Task: estimate the rev-vdW-DF2//r²SCAN+rVV10 result for the reaction O-H* + Y(MeCp)3 → O-Y(MeCp)2* + MeCpH (Y(MeCp)3 = tris(methylcyclopentadienyl)yttrium) at a full inhibitor layer of butanethiol (bound by BuSH + OH* → C4H9S* + H2O; 3.3 per nm²) on non-crystalline HfO₂ with 6.7 surface OH groups per square nanometer (1.19 nm² cell) (remark: not checked against measurements; a spectator ligand has slipped on or left its metal; a surface atom is drawn up, over an unknown barrier; an unconfirmed saddle; crowded by its periodic images; one patch of a glass that a learned potential made).
Answer: activation energy Ea referenced to the adsorbed state 2.17 eV

Q: What does r²SCAN+rVV10 give for the reaction O-H* + Hf(MeCp)2Me(OMe) → O-Hf(MeCp)2Me* + MeOH (Hf(MeCp)2Me(OMe) = methoxo(methyl)bis(methylcyclopentadienyl)hafnium) on dried a-SiO₂ substrate with strained Si exposed at the surface and free OH at 1.4 groups/nm² (1.45 nm² cell) (remark: one patch of a glass that a learned potential made; the slab has a lower form)?
A: The dTS(H–O) of the bond formed in the reaction is 1.20 Å, the dTS(Hf–O) of the bond formed in the reaction is 2.60 Å, the O–H separation at the saddle point for the bond that breaks is 1.18 Å and the lower bound on the magnitude of the imaginary vibrational frequency at the transition state is 487 cm-1.

Q: What does transition-state theory on r²SCAN+rVV10 give for tricarbonyl(trimethylenemethane)ruthenium adsorbed on a full inhibitor layer of imidazole (bound by imidazole → C3H3N2* + ½ H2; 3.9 per nm²), less one molecule per cell, on pristine TiN(100) (1.78 nm² cell, gas at 10 Pa) (remark: not checked against measurements; with estimated vibrations)?
A: The log10 of the equilibrium fractional coverage of the molecular (non-dissociated) precursor state at 250 °C, ignoring its reactions is -2.6.

Q: What does transition-state theory on r²SCAN+rVV10 give for the reaction MoO2(acac)2 → MoO(acac)2* + O* (MoO2(acac)2 = bis(acetylacetonato)dioxomolybdenum) at a full inhibitor layer of acetic acid (bound by AcOH → C2H3O2* + ½ H2; 7.4 per nm²) on bare W(110) slab (1.48 nm² cell, gas at 10 Pa) (remark: not checked against measurements; from a constrained structure, not a true saddle; the final products' energy is unknown; the inhibitors move aside, over an unknown barrier; with estimated vibrations)?
A: The log10 of the net turnover frequency in s⁻¹ at 150 °C, neglecting competing reactions is -50.4, the log10 of the net turnover frequency in s⁻¹ at 250 °C, neglecting competing reactions is -41.8 and the log10 of the net turnover frequency in s⁻¹ at 350 °C, neglecting competing reactions is -36.0.